Crystal & System & Method & Remark & Core-level Si 2p3/2 binding energy (from the vacuum level of the adsorbate-free surface, calibrated to one measured line) [eV] & Core-level Si 2p3/2 binding-energy shift (relative to the substrate's own line) [eV] \\
\hline
amorphous SiO₂ with a surface OH density of 4.1 nm⁻² & Si atom (in C2H8NOSi; bonded to H, O and N, and to O of the surface) of the adsorbed product of the step O-SiH(NMe2)2* + H2O → O-SiH(NMe2)(OH)* + HNMe2 (earlier: SiH(NMe2)3 binds at O-H and loses NMe2 as HNMe2), adsorbate coverage of 0.69 per nm² & PBEsol ΔSCF on r²SCAN+rVV10 geometries & its lab check passed, but had no case like this; one small patch, and a learned potential made the glass; the surface is metastable, as it has a lower form; the product may have lower forms & 107.36 & -1.23 \\
pristine p(2×2)-reconstructed Si(100) with buckled dimers & surface Si atom (bonded to 3 Si, and to Si of the adsorbate; 0.3 Å below the adsorbate-free surface's top heavy atom) beside reacted SiH2Cl2 (split into ClH2Si (on Si) and Cl (on Si)), adsorbate coverage of 0.85 per nm² & PBEsol ΔSCF on r²SCAN+rVV10 geometries & its lab check passed, but had no case like this; other products may be lower & 104.50 & 0.16 \\